Simulation summary

Formula	Symmetry	System	Functional	a-axis lattice constant [Å]	Lattice constant c [Å]	ρ [g/cm^3]	avg. NN distance rNN [Å]	lab value
α-Ga2O3	R-3c	at 2 GPa	GGA-PBEsol	4.993	13.41	6.452	1.926	Ga2O3 (α (corundum type), R-3c) at ambient pressure: a = 4.979, c = 13.429 Å (297 K, X-ray diffraction); Ga2O3 (α, R-3c) at ambient pressure: density = 6.46 g/cm³